[r2SCAN] polar Pca2₁ Hf0.5Zr0.5O2 with cation-site fractions of 6.25% La and 6.25% Ta, (001) film at 0% biaxial strain, one quasi-random Hf14Zr14La2Ta2O64 cell, single domain, axis 1 the long one and 3 along the polarization as counted from fluorite (remark: not checked against measurements): C11 = 324 GPa, C22 = 385 GPa, C33 = 374 GPa, C23 = 130 GPa, C13 = 99 GPa, C12 = 129 GPa